Simulation summary

When the initial uptake of Hf(NO3)4 after the inhibitor acetylacetone (enol) (100 Pa; a layer with a one-molecule gap in each cell wherever it stays) on bare Cu(111) as against amorphous SiO2 with 4.1 × 10¹⁴ OH/cm² (precursor at 10 Pa) is calculated with transition-state theory on rev-vdW-DF2//r²SCAN+rVV10 (no better than guessing on published processes) (remark: this method missed its lab check on sticking probabilities; first steps on ideal surfaces, not a film's selectivity; one patch of a glass that a learned potential made; the slab has a lower form; this approach missed its lab check on selectivity; uptake on Cu(111) may be too high), the orders of magnitude by which uptake on Cu(111) is faster than on SiO2 at 150 °C is 4.7, the orders of magnitude by which uptake on Cu(111) is faster than on SiO2 at 250 °C is 5.0 and the orders of magnitude by which uptake on Cu(111) is faster than on SiO2 at 350 °C is 5.2.